Computed values

We ran rev-vdW-DF2 on the Ru(C2H5)Cl3* fragmentation step giving RuCl3* + C2H5* on a RuAl(110) slab with an Al/Ru mixed termination (remark: further bonds break past the saddle) and found that its Ru-C bond length in the transition state (breaking bond) is 3.02 Å, its imaginary frequency of the transition state (magnitude, rigid slab) is 183 1/cm, its q_ads(TS), net Bader charge is -1.49 e and its ZPE correction to Ea,fwd is -0.11 eV.

We ran rev-vdW-DF2 on the Ru(acac)2(CO)2* → Ru(acac)2(CO)* + CO* step on ruthenium (0001) bearing 15.7 adsorbed Zn atoms per nm² (1.59 nm² cell, acac: acetylacetonate) and found that its Ru-C bond length in the transition state (breaking bond) is 2.47 Å, its imaginary frequency of the transition state (magnitude, rigid slab) is 125 1/cm, its q_ads(TS), net Bader charge is -0.79 e and its ZPE correction to Ea,fwd is -0.09 eV.